Q: What does r²SCAN on PBEsol geometries give for randomly placed Ti atoms on Ta sites in Ta (Im-3m) (6.0 per 100 lattice sites)?
A: The approx. Ta share of PDOS(E_F) is 93 % and the approx. Ti share of PDOS(E_F) is 7 %.

Task: estimate the r²SCAN on PBEsol geometries result for Mo randomly substituted for Zr in ZrN (Fm-3m, No. 225) (24% of Zr sites, equivalent to 12.0 per 100 total lattice sites).
Answer: approx. Zr share of PDOS(E_F) 44 %, approx. N share of PDOS(E_F) 15 % and approx. Mo share of PDOS(E_F) 41 %